Computed values

Within PBEsol on HSE06 geometries, a Si vacancy (charge +2; 3.8 Å into the 4H-SiC from the interface at the C face (000-1) of 4H-SiC; nearest its centre are C at 0.5 Å, C at 1.6 Å and C at 1.6 Å) in a stack of SiO2/4H-SiC (polar faces) (remark: atoms' shifts narrowly missed their lab check; one small model of the interface; atoms move off their sites) is found to have a defect-induced initial-state ΔE_B(C 1s) for one atom at a distance of 0.5 Å from the defect center of 4.32 eV, a change in C 1s binding energy on introducing the defect (initial-state model, single atom, lower in value of 2 kinds of site 1.6 Å from the defect centre) of 1.87 eV, an initial-state ΔBE(C 1s) due to the defect (single atom, higher ΔBE of 2 site types 1.6 Å from defect center) of 1.93 eV, a defect-induced initial-state ΔE_B(C 1s) for one atom at a distance of 1.7 Å from the defect center of 1.75 eV, an initial-state ΔBE(Si 2p) due to the defect (avg. of 3 atoms, lower ΔBE of 2 site types 3.0 Å from defect center) of 0.85 eV and a defect-induced ΔE_B(Si 2p) (initial state, averaged over 3 atoms 3.0 Å from the defect center, higher of 2 distinct values there) of 0.90 eV.